Computed values

GeSi₂O₆ [#5]
functional: GGA-PBE
remark: doubtful
average distance from Ge to its 4 nearest neighbors: 1.768 Å